compound, case, theory, remark, Si Bader charge (ground state) [e], atoms-in-molecules (AIM) charge on Si with the core vacancy present and its charge counted [e]
"Si(100)-2×1 surface saturated with H–Si–Si–NH₂ dimers, all oriented the same way within a row", "surface Si atom (bonded to N and Si, and to F and Cl of the adsorbate; 0.5 Å above the adsorbate-free surface's top heavy atom) beside reacted ClF3 (split into Cl (on Si) and 3 × F (on Si)), surface coverage 0.85 nm⁻²", r2SCAN on r2SCAN+rVV10 geometries, other products may be lower, 2.10, 1.83